DFT (LDA) predicts that SnNi2Se2S (space group C2/m) (remark: doubtful: it includes the strain energy of another functional's geometry) has a mixing energy relative to SnNi2Se3 and SnNi2S3 in the P-3m1 structure of 6.482 meV atom⁻¹.